Simulation summary

Crystal	Space group	System	Functional	Remark	Result
quartz (SiO₂)	P3₂21	Cr_Si, charge 0, spin 1, about C2 symmetry, nucleus: Si with 4 O at 1.61 to 1.62 Å, 3.13 Å from the atom with the most spin, mean of 2 alike, the higher in isotropic coupling's size of 2 such	PBEsol on HSE06 geometries	-	net spin on the atom (in its Voronoi cell) 0.007 electrons
3C-SiC	F-43m	O on C's site next to a vacancy of Si, 3C polytype, charge +1, spin 3/2, about C3v symmetry, nucleus: Si with 4 C at 1.88 to 1.89 Å, 4.61 Å from the atom with the most spin, mean of 6 alike	HSE06	a state with opposed spins is lower; not HSE06's ground state	net spin on the atom (in its Voronoi cell) 0.007 electrons; net s spin on the atom (in its PAW sphere) 0.001 electrons; net p spin on the atom (in its PAW sphere) 0.003 electrons; net d spin on the atom (in its PAW sphere) 0.001 electrons
β-Si₃N₄	-	As_Si, charge -2, spin 1/2, about C1 symmetry, nucleus: Si with 4 N at 1.70 to 1.76 Å, 2.91 Å from the atom with the most spin	HSE06	this charge is never the stable one	net spin on the atom (in its Voronoi cell) 0.013 electrons; net s spin on the atom (in its PAW sphere) 0.002 electrons; net p spin on the atom (in its PAW sphere) 0.003 electrons; net d spin on the atom (in its PAW sphere) 0.003 electrons
diamond cubic Si	Fd-3m	interstitial vanadium (V, which isn't a vacancy), charge 0, spin 5/2, about Td symmetry, nucleus: Si with 4 Si at 2.35 to 2.36 Å, 5.95 Å from the atom with the most spin, mean of 12 alike	r2SCAN on HSE06 geometries	the ground state is unsure	net spin on the atom (in its Voronoi cell) 0.015 electrons
monoclinic HfO2	P21/c	Cu on Hf's site, charge -1, spin 1, about C1 symmetry, nucleus: Hf with 7 O at 2.03 to 2.26 Å, 3.79 Å from the atom with the most spin	DD-PBE0 on HSE06 geometries	the ground state is unsure	net spin on the atom (in its Voronoi cell) 0.007 electrons
zincblende Si₀.₅Ge₀.₅	-	Hᵢ-Vac_Si pair, an ordered alloy, charge 0, spin 1/2, about Cs symmetry, nucleus: Ge with 4 Si at 2.40 to 2.41 Å, 3.96 Å from the atom with the most spin, mean of 2 alike	HSE06	-	net spin on the atom (in its Voronoi cell) 0.037 electrons; net s spin on the atom (in its PAW sphere) 0.004 electrons; net p spin on the atom (in its PAW sphere) 0.020 electrons; net d spin on the atom (in its PAW sphere) 0.001 electrons
Ga1 In1 O4 Zn1	P2/m	Au_Ga, Ga and Zn ordered in rows, charge +1, spin 1/2, about Cs symmetry, nucleus: Au with 5 O at 1.98 to 2.24 Å, part of the defect, 2.24 Å from the atom with the most spin	HSE06	-	net spin on the atom (in its Voronoi cell) 0.240 electrons; net p spin on the atom (in its PAW sphere) 0.011 electrons; net d spin on the atom (in its PAW sphere) 0.208 electrons